Calculations on C<sub>6</sub>H<sub>5</sub>NO<sub>4</sub>S in P2<sub>1</sub>/c with r2SCAN+rVV10 yield an avg. Bader vol. (C) of 9.1 Å³, an avg. Bader vol. (H) of 4.9 Å³, an avg. Bader vol. (O) of 16.6 Å³, an avg. Bader vol. (N) of 7.2 Å³ and an avg. Bader vol. (S) of 23.4 Å³. With r2SCAN, we obtain for Sc<sub>3</sub>CoRu<sub>2</sub>Sn<sub>3</sub> in P-62m an avg. Bader vol. (Sc) of 10.9 Å³, an avg. Bader vol. (Co) of 15.8 Å³, an avg. Bader vol. (Ru) of 24.0 Å³ and an avg. Bader vol. (Sn) of 22.1 Å³. Calculations on Pd<sub>4</sub>AlSb in Pnma with r2SCAN yield an avg. Bader vol. (Pd) of 18.2 Å³, an avg. Bader vol. (Al) of 5.9 Å³ and an avg. Bader vol. (Sb) of 18.2 Å³. With r2SCAN, we obtain for Mn<sub>2</sub>AlSi in Pmmm an avg. Bader vol. (Mn) of 12.9 Å³, an avg. Bader vol. (Al) of 9.3 Å³ and an avg. Bader vol. (Si) of 16.7 Å³. With r2SCAN, we obtain for Sr<sub>2</sub>InRhO<sub>6</sub> in Fm-3m an avg. Bader vol. (Sr) of 16.7 Å³, an avg. Bader vol. (In) of 10.3 Å³, an avg. Bader vol. (Rh) of 9.7 Å³ and an avg. Bader vol. (O) of 12.9 Å³. Calculations on LiAl<sub>2</sub>Br<sub>8</sub> in C2/m with r2SCAN+rVV10 yield an avg. Bader vol. (Li) of 3.9 Å³, an avg. Bader vol. (Al) of 5.3 Å³ and an avg. Bader vol. (Br) of 38.9 Å³. Calculations on Ba<sub>6</sub>Au<sub>3</sub>Bi in P2<sub>1</sub>/m with r2SCAN yield an avg. Bader vol. (Ba) of 36.0 Å³, an avg. Bader vol. (Au) of 51.0 Å³ and an avg. Bader vol. (Bi) of 61.3 Å³. With r2SCAN, we obtain for VRh3In2 in P4/mmm an avg. Bader vol. (V) of 9.7 Å³, an avg. Bader vol. (Rh) of 17.8 Å³ and an avg. Bader vol. (In) of 15.1 Å³.